Calculated properties

| Crystal | Space group | Case | Method | Total spin-up minus spin-down population of the Mg atoms [electrons] | Total spin-up minus spin-down population of the N atoms [electrons] | Total spin-up minus spin-down population of the Na atoms [electrons] | Total spin-up minus spin-down population of the O atoms [electrons] |
|---|---|---|---|---|---|---|---|
| MgO | Fm-3m | N on O's site next to Na on Mg's site, charge +3, spin 1/2, about C1 symmetry | HSE06 | 0.03 | 0.56 | 0.00 | 0.41 |